First-principles data

HSE06 on r2SCAN geometries predicts that an O atom (bonded to 1 In, 1 Ga and 1 Zn at 1.78 to 2.14 Å) in a-InGaZnO4 (low density, 4.75 g/cc) (defect-free, quenched sample 5) (remark: such values missed their lab check; a learned potential made the glass; the sign means little, as η is near 1) has a ¹⁷O C_Q of 3.88 MHz.

HSE06 on r2SCAN geometries predicts that an O atom (bonded to 1 In and 2 Ga; to 2 In and 2 Ga without the defect; 2.23 Å from the defect) at an O vacancy (charge +2; the missing O was bonded to 2 Ga and 1 Zn; nearest metals Zn at 2.0 Å, Ga at 2.2 Å, Ga at 2.3 Å, Ga at 2.5 Å and Ga at 3.3 Å) in amorphous InGaZnO_x (In/Ga/Zn molar ratio 2/1/1) (remark: such values missed their lab check; a learned potential made the glass) has a ¹⁷O C_Q of 4.78 MHz.